Calculated properties

gaseous GaHEt, name: ethylhydridogallium by G0W0@ωB97X-D3(BJ)//ωB97X-D3(BJ) (remark: not checked against measurements) => binding energy of occupied level 1, counted from the highest, with levels of like energy grouped 7.4 eV, binding energy of occupied level 2, counted from the highest, with levels of like energy grouped 9.7 eV, binding energy of occupied level 3, counted from the highest, with levels of like energy grouped 10.3 eV, binding energy of occupied level 4, counted from the highest, with levels of like energy grouped 12.7 eV, binding energy of occupied level 5, counted from the highest, with levels of like energy grouped 13.0 eV, binding energy of occupied level 6, counted from the highest, with levels of like energy grouped 13.6 eV
gas-phase reaction Ge(C5Me5)2 → Ge(C5Me5) + C5Me5 by ωB97M-V//PBE0-D3(BJ) (remark: not checked against measurements) => reaction Gibbs energy, ΔrG, at T = 500 K and p = 1 bar 146 kJ/mol, reaction Gibbs energy, ΔrG, at T = 700 K and p = 1 bar 105 kJ/mol
substitutional Lu on the W site in freestanding 2H-WS₂ monolayer by HSE06 (remark: a lower bound, as the guest's own compounds aren't counted; not checked against measurements) => E_form (neutral, W-rich, hcp Lu reservoir) 0.96 eV, E_form (neutral, S-rich, hcp Lu reservoir) -1.78 eV
gallium zinc oxide (amorphous, 5 Ga per 1 Zn), O atom (neighbours Ga at 1.84 Å (which has 4 O), Ga at 1.91 Å (5 O), Ga at 1.98 Å (5 O)), melt-quench model no. 5, without defects, 1 eV smearing, energy calibration from the experimental ZnO peak position by LAK with a full core hole on r2SCAN geometries (remark: such values missed their lab check; a learned potential made the glass) => X-ray absorption onset E_onset at the O K edge (0.25 Mb criterion) 532.77 eV, spectral centroid Ec of the oxygen K-edge absorption in the range 528 to 548 eV 538.98 eV, 1st peak energy in O K-XANES (of 3 peaks) 534.5 eV, O K-edge XAS peak position (peak 2 of 3) 539.1 eV, energy of the 3rd of 3 peaks in the O K-edge XAS spectrum 545.1 eV